First-principles data

DFT-HSE06 predicts that a nickel interstitial defect in B3 aluminium antimonide has a distance from the Ni atom to its nearest neighbour, Sb (charge +1) of 2.59 Å and a distance from the Ni atom to its nearest neighbour, Al (charge -2) of 2.29 Å.